crystal  method  remark  barrier height from the adsorbed reactant to the transition state [eV]
reaction NbH3(Cp)* → NbH2(Cp)* + H* on Si-terminated NbSi2(10-12)  optB88-vdW//rev-vdW-DF2  the same calculation in rev-vdW-DF2 missed its lab check; the surface itself rearranges  0.31